{"compound": "cubic Ba2AgAs", "space_group": "Fm-3m, #225", "method": "HLE16", "hole eff. mass (directional harmonic avg.) [m_0]": 0.362}
{"compound": "Hf2CuB2", "space_group": "Cmmm", "method": "HSE06", "calculated energy band gap [eV]": 0.0}